First-principles data

[PBEsol] In2PAs (R-3m, rhombohedral): calculated band gap = 0.00 eV
[MACE-MPA-0 (machine-learned potential)] CdZn2S3 (I-4m2, tetragonal), Va_S (q = 0) (next to 4 Zn), pure-element reservoirs, 30-atom supercell: E_f = 3.81 eV
[LDA] cubic argentous oxide (Pn-3m, cubic), (111) face, 8.3 Å thick film: ionization potential = 5.62 eV
[r²SCAN] Co3Ni3Sn4Te2S2 (Cm): calculated band gap = 0.00 eV